DFT results

ScBi2FeO6 (space group R3), +0.75% biaxial strain in the (0001) plane / LAK (remark: not the ground state) / net magnetization: 0.50 Bohr magnetons per atom
tetragonal Cs₂AgScCl₆ (space group P4/mmm, No. 123) / SevenNet-0 (machine-learned potential) / atomic volume: 31.0 Å^3/atom
BaSnO2S (space group P4/mmm) / SevenNet-0 (machine-learned potential) / bulk modulus: 101 GPa
cubic LaPb₃ (space group Pm3̄m, No. 221), fixed LaSn₃ cell / PBE / average distance from each atom to its closest neighbor: 3.408 Å / mean Pb-site bond distance (CN = 12): 3.408 Å
tetragonal TiRuIrAl (space group P4mm, No. 99), uniaxial strain ∥ [001]: +3%, transverse dimensions constant / PBEsol / average distance from each atom to its closest neighbor: 2.625 Å / min. Ir–1NN distance: 2.658 Å / d_max from Ir to its first coordination shell: 3.083 Å
orthorhombic SrHgPBr (space group Pmm2, No. 25), under uniaxial strain of +2% in the [010] direction / PBE+D3(BJ) / calculated band gap Eg: 0.51 eV
Au8S (space group F-43m) / LDA (remark: doubtful: it includes the strain energy of another functional's geometry) / heat of formation: 0.36 eV/atom
rhombohedral SnTe (space group R3̄m, No. 166), fixed GeTe cell / LDA (remark: doubtful) / electronic density of states near the Fermi level (within about 0.2 eV): 0.123 states/eV per atom